formula, symmetry, method, volume [Å^3/atom]
BiSc3S2Te4, R3m, HSE06+D3(BJ), 26.5
GaAl3As2BiSb, Cm, r²SCAN50, 25.5
NbPtNi₄, F4̄3m, PET-OMat-S (machine-learned potential), 12.5
Sc₂PtAg, P4/mmm, PBEsol, 18.3